GdScO3 perovskite, (111) epitaxial film at a biaxial misfit strain of -2%, P21/c phase, pseudocubic axes chosen so that a ≤ b ≤ c by DFT (PBEsol) (remark: the same calculation in r2SCAN+rVV10 missed its lab check; r2SCAN+rVV10 missed a lab check of how strain shifts anatase's soft mode) => soft TO mode frequency for E ∥ a 125 cm-1, soft TO mode frequency for E ∥ b 169 cm-1, c-axis soft-mode frequency 169 cm-1, soft-mode fraction of the ionic dielectric constant along a 0.61, fractional soft-mode contribution to ε_ion along b 0.26, soft-mode fraction of the ionic dielectric constant along c 0.26
first transition state in the aqueous cleavage of the Ge-O bond of GeH3-OH by water, 3 further explicit waters, in pure water, associative path; at this point: Ge-O forms and 2 H transfers by ωB97M-V/SMD//B3LYP-D4 => Wiberg bond order between the central Ge and the leaving O 0.53, IAO atomic charge at the Ge centre 0.80 e, charge of the departing O atom in the intrinsic atomic orbital basis -0.73 e, Wiberg bond order of the Ge–O bond being formed 0.17
amorphous GaZnO_x (Ga/Zn = 5/1), O atom (bonded to 3 Ga; 2.94 Å from the defect) at an O vacancy (charge +2; the missing O was bonded to 3 Ga; nearest metals Ga at 2.1 Å, Ga at 2.6 Å, Ga at 2.7 Å, Ga at 2.9 Å and Ga at 3.8 Å) by r2SCAN meta-GGA (remark: such values missed their lab check; a learned potential made the glass; includes a lasting rearrangement of the glass) => ¹⁷O C_Q 6.74 MHz, asymmetry parameter η of the electric field gradient tensor 0.40
an extra Cl atom in amorphous Ta4N, mean over cells, without zero-point energy by RPBE on rescaled r2SCAN geometries (remark: not checked against measurements; for H in metallic glasses such barriers are mostly above the measured ones; a learned potential made the glass) => activation energy for permeation per atom relative to Cl2 gas 2.82 eV
Zn_4 cluster on the clean MgO(100) surface, not reacted with the substrate by DFT (PBEsol) (remark: the same calculation in r2SCAN+rVV10 missed its lab check) => energy difference between heaped or upright and flat-lying structures (former minus latter) -0.47 eV
Si2Cl6 on the N(CH3)2-modified NbSi2(10-12) slab (silicon termination, initial N(CH3)2 surface density 3.3 per nm²), simulation cell of 1.53 nm² in the surface plane by rev-vdW-DF2 (remark: an adsorbed state may be short-lived) => maximum Cl-Si bond length within the adsorbate 2.06 Å, r(Si–Si) within the adsorbate 2.35 Å
a single Rh adatom on monolayer WS2 by rev-vdW-DF2 (remark: the same calculation in r2SCAN+rVV10 missed its lab check on metal adatoms) => adsorption energy relative to the free atom (negative = bound) -2.992 eV
monoclinic HfO2 (P21/c), Mg on Hf's site next to Nb on Hf's site, charge 0, spin 1/2, about C1 symmetry, nucleus: Hf with 7 O at 2.03 to 2.23 Å, 2.17 Å from the atom with the most spin by r2SCAN on HSE06 geometries (remark: this charge is never the stable one; the isotropic part lacks core polarization) => isotropic hyperfine coupling constant of ¹⁷⁷Hf -19.0 MHz, ¹⁷⁷Hf anisotropic hyperfine parameter b (A∥ = a + 2b) -0.76 MHz
diamond (C), H–As complex (H_i–As_C), spin state with total moment 1 μB for defect charge +1 and 0 μB for defect charge 0, metastable form of the defect at charge +1 by DD-r2SCAN (remark: the pair isn't bound at some charges; such values missed their lab check) => PL FWHM (0 K, electron capture, initial charge +1) 0.43 eV, PL band width W(0 K) for hole capture by the 0 state 0.37 eV
amorphous phase of In-Ga-Zn-O with 5:1:6 cation stoichiometry, In atom (with a share of the trapped electrons; neighbours O at 2.10, 2.14 and 2.30 Å; nearest metal Zn at 2.93 Å; 1.77 Å from the defect) at an O vacancy (charge 0; the missing O was bonded to 1 In and 3 Zn; nearest metals In at 1.8 Å, Zn at 1.9 Å, Zn at 2.1 Å, Zn at 2.7 Å and Zn at 3.7 Å) by r2SCAN meta-GGA (remark: a learned potential made the glass) => excess s-electron population in the atomic sphere over that of the same atom in the absence of the defect 0.15
product complex for the gas-phase ligand-exchange reaction RhCl3 + SiH2I2 → RhCl2I + SiH2ClI, spin singlet by PBE0-D3(BJ)//ωB97X-D3(BJ) (remark: not checked against measurements; a ground state's spin is unsure) => enthalpy relative to the separated reactants at 298 K -168.4 kJ/mol
H at the Ta Σ3 (111) symmetric tilt GB with [1-10] tilt axis (bcc), solute coverage of one atom per 0.76 nm² by DFT (PBEsol) (remark: the same calculation in r2SCAN missed its lab check) => impurity segregation energy at the preferred site with respect to an interstitial position in bulk Ta (negative = exothermic) -0.11 eV
solid Hf(C8H13O3)4 (C8H13O3 has SMILES CC([O-])=CC(=O)OC(C)(C)C), hypothetical I41/a molecular crystal with 2 formula units in the primitive cell, packing taken from the Zr analog by rev-vdW-DF2 (remark: this method missed its lab check on differences between like compounds; melting and decomposition are ignored; this method overstates metal-organics' vapor pressures, on average over tenfold; a very soft mode may overstate the entropy and pressure; this functional's sublimation energies depend on the pseudopotentials) => log₁₀(P_sat/Pa) at 25 °C -12.4, log₁₀(P_sat/Pa) at 200 °C 0.1, log₁₀(P_sat/Pa) at 250 °C 2.1
the gas-phase dissociative ionization e⁻ + Mo(vtms)(CO)4 → Mo(vtms)(CO)3⁺ + CO + 2 e⁻, vtms: vinyltrimethylsilane by r2SCAN-D4//ωB97X-D3(BJ) (remark: not checked against measurements; a structure keeps a stray imaginary mode) => thermodynamic threshold energy at 0 K 8.67 eV
the gas-phase reaction Hf(CH3O)3Cp + SiH(OSiH3)3 → HfH(CH3O)2Cp + Si(OCH3)(OSiH3)3, second reactant: a molecular model of a hydride; surface modeled: silica by PW6B95-D3(BJ)//ωB97X-D3(BJ) (remark: not checked against measurements) => Δ_rH(298 K) 36.0 kJ/mol
gaseous Se(SiH3)2, name: bis(silyl)selenium by binary-encounter-Bethe (BEB) theory on G0W0 levels//ωB97X-D3(BJ) (remark: not checked against measurements) => Maxwellian electron-impact ionization rate coefficient at T_e = 2 eV 4.9e-16 m³/s, Maxwellian electron-impact ionization rate coefficient at T_e = 3 eV 3.8e-15 m³/s, Maxwellian electron-impact ionization rate coefficient at T_e = 5 eV 2.4e-14 m³/s, Maxwellian electron-impact ionization rate coefficient at T_e = 10 eV 1.1e-13 m³/s
near-surface N diffusion into the Al-terminated NiAl(100) slab, 1.5 N/nm², most stable site at depth ≤ 2.15 Å → most stable site at 2.15–4.3 Å depth by RPBE + harmonic transition-state theory on rescaled rev-vdW-DF2 geometries and vibrations (remark: not checked against measurements; run without spin, though it may be magnetic) => log10 k (k in s⁻¹) at 200 °C 3.0, log10 k (k in s⁻¹) at 300 °C 4.8, log10 k (k in s⁻¹) at 400 °C 6.0
AlTiN2 (#141), bound S–vacancy pair, with the vacancy on the Ti site,, S-N coordination number 2, one Al leaves its site to form the antisite Al_Ti by RPBE on rescaled r2SCAN geometries (remark: not checked against measurements; the small cell strains the interstitial, raising its energy; the lone vacancy reconstructs, with one Al atom moved from its own site to a site of Ti) => binding energy of interstitial sulfur to the vacancy excluding ZPE (positive for attraction) 1.25 eV, vacancy trap binding energy for the sulfur interstitial (attraction positive, r2SCAN ZPVE included) 1.25 eV
the reaction MoF6(g) + 7/2 SiH2I2(g) → MoSi2(s) + 3/2 SiF4(g) + 7 HI(g) by CCSD(T) with measured sublimation enthalpies and rev-vdW-DF2's formation energy of the solid => ΔH(298 K) of reaction -6.78 eV
NiF2(110), top Ni atom (originally bonded to 5 F) carrying 2 HCOO (the surface has 2 F fewer), 1.20 nm² cell by r2SCAN+rVV10 => Ni Bader charge 1.44 e, combined Bader charge of the ligands -1.28 e, Δz(Ni), outward positive 0.08 Å, shortest Ni–surface bond length 2.01 Å, number of bonds still linking the Ni atom to the surface 4
a free-standing (0001) film of 6 cation layers cut from wurtzite (P63mc) ZnO, 2×2 cell, with 1 × (NH2⁻ added on the positive face and H⁺ added on the negative face) per 36 Å² cell by r2SCAN+rVV10 (remark: not checked against measurements; unsure, as the film's gap is nearly or fully closed in r2SCAN+rVV10; includes the effect of the field from its faces' net charge) => surface excess energy per unit area relative to the parent crystal and gaseous NH3 at 0 K, averaged over both sides 1.233 J/m2, ΔE vs. bulk WZ (P63mc) + free NH3 at 0 K 231.9 meV per cation
short-circuited TiN(111)/ZrO2(001)/TiN(111) capacitor with a polar Pca2_1 film and Ti-terminated electrodes, 8 cation planes thick, rock-salt TiN strained to fit the film, abrupt single-domain model, polarization counted from cubic fluorite, with 1 O added for each outermost cation at its top interface, polarized toward the top interface by LDA on r2SCAN+rVV10 geometries (remark: not checked against measurements; includes any change in the interface's reconstruction) => energy relative to the stoichiometric interface (O2 reference at 0 K, uncorrected) -5.60 eV per O added
a single Fe adatom at a B step (with a triangular microfacet) of Pt(111) by RPBE (remark: the same calculation in r2SCAN+rVV10 missed its lab check on barriers) => hopping activation energy on the upper side of the step, on the terrace 0.223 eV, activation energy for adatom hopping along the foot of the step 0.312 eV, step-down diffusion barrier via the hopping mechanism, relative to the upper-edge site 0.495 eV, Ehrlich–Schwoebel barrier for hopping (step-descent saddle energy minus terrace saddle energy) 0.345 eV, energy barrier for an adatom at the upper step edge to descend by exchange with a step-edge atom 0.397 eV, Ehrlich–Schwoebel barrier for exchange (step-descent saddle energy minus terrace saddle energy) 0.247 eV
amorphous InZnO_x (In/Zn = 2/1), Zn atom (bonded to 4 O at 2.00 to 2.02 Å), no defects, quench #8 by LAK on r2SCAN geometries (remark: such values missed their lab check; a learned potential made the glass) => ⁶⁷Zn NMR quadrupolar coupling parameter C_Q 11.4 MHz